Simulation summary

hexagonal Laves phase ZrV2 by r2SCAN -> total magnetic moment per atom 0.34 μB/atom
YCl (space group R-3m) by r2SCAN (remark: the magnetic order is undecided) -> total magnetic moment per atom 0.43 μB/atom
Nb3WMo (space group I4mm) by r²SCAN+rVV10 -> total magnetic moment per atom 0.00 μB/atom
chalcopyrite BeSiAs2 (space group No. 122) by HSE06 -> total magnetic moment per atom 0.00 μB/atom
La4Al3O10 (space group I4/mmm) by r2SCAN -> total magnetic moment per atom 0.00 μB/atom
orthorhombic strontium thioaluminate (space group No. 66) by r2SCAN -> total magnetic moment per atom 0.00 μB/atom
tetragonal Ag3SbTe4 (space group No. 121) by r²SCAN+rVV10 -> total magnetic moment per atom 0.00 μB/atom
brownmillerite-type Sr2In2O5 by r²SCAN+rVV10 -> total magnetic moment per atom 0.00 μB/atom
SrPd2Zn4 (space group Pnma) by r2SCAN -> total magnetic moment per atom 0.00 μB/atom
monoclinic Y4CoSe3 (space group No. 13) by r2SCAN -> total magnetic moment per atom 0.00 μB/atom
trigonal BiPt2Te3 (space group No. 164) by r²SCAN+rVV10 -> total magnetic moment per atom 0.00 μB/atom
pre-perovskite lead titanium oxide (space group No. 87) by HSE06 -> total magnetic moment per atom 0.00 μB/atom